DFT results

According to DFT (r2SCAN), a (001)-oriented surface of parawollastonite (CaSiO3) (P2_1/c) (top layer O, then Ca and SiO, from the bulk band edges) has an electron affinity of 0.9 eV. At the r2SCAN+rVV10 level, a (011)-oriented surface of C8H8Cu2N8 (P2_1/c) (top layer N, then N2H, from the bulk band edges) shows an electron affinity of 3.0 eV. At the r2SCAN+rVV10 level, a (100)-oriented surface of K2PtBr4 (P4/mmm) (top layer half a plane of K, then 2 Br, from the bulk band edges) shows an electron affinity of 2.9 eV. According to hybrid DFT (HSE06), a (111)-oriented surface of SrCa5O6 (C2/m) (top layer Ca2O2, then SrCaO2, from the bulk band edges) has an electron affinity of -0.3 eV. At the DFT (r2SCAN) level, a (010)-oriented surface of Zn2BeO3 (Imm2) (top layer Zn, then O, from the bulk band edges) shows an electron affinity of 3.7 eV. According to r2SCAN+rVV10, a (011)-oriented surface of BaLaBi2S6 (P2_1/c) (top layer S, then S and Bi, from the bulk band edges) has an electron affinity of 3.6 eV. According to hybrid DFT (HSE06), the (0001) surface of epsilon-GaTe (P-6m2) (ending in Te over Ga, from the bulk band edges) has an electron affinity of 3.8 eV. At the hybrid DFT (HSE06) level, the (0001) surface of ScCrS3 (R-3) (ending in Cr over 3 S, from the bulk band edges) shows an electron affinity of 6.0 eV. At the hybrid DFT (HSE06) level, a (01-12)-oriented surface of Sr3YCoO6 (R-3c) (top layer half a plane of Co, then O, from the bulk band edges) shows an electron affinity of 0.9 eV. At the hybrid DFT (HSE06) level, a (0001)-oriented surface of Sr3(AsO4)2 (R-3m) (top layer Sr, then 3 O, from the bulk band edges) shows an electron affinity of -0.4 eV. According to hybrid DFT (HSE06), a (0001)-oriented surface of HgP2 (P6_3/mmc) (top layer Hg, then P, from the bulk band edges) has an electron affinity of 4.1 eV. According to hybrid DFT (HSE06), the (110) surface of CdZn3S4 (P-43m) (ending in S over 2 Zn, from the bulk band edges) has an electron affinity of 3.9 eV. According to r2SCAN+rVV10, a (103)-oriented surface of Sb4Se3S3 (P2_1/m) (top layer Se, then S (out of SbS2), SbSe, 2 Sb, SbS (out of SbS2) and Se, from the bulk band edges) has an electron affinity of 4.4 eV. At the r2SCAN+rVV10 level, a (001)-oriented surface of ScPS4 (P-1) (top layer S, then S and S, from the bulk band edges) shows an electron affinity of 4.6 eV. At the hybrid DFT (HSE06) level, a (10-12)-oriented surface of ZnSbAsO6 (P-31c) (top layer 2 O, then O, from the bulk band edges) shows an electron affinity of 5.5 eV. According to hybrid DFT (HSE06), the (10-10) surface of La3Ga5HfO14 (P321) (ending in O over GaO, from the bulk band edges) has an electron affinity of 2.1 eV.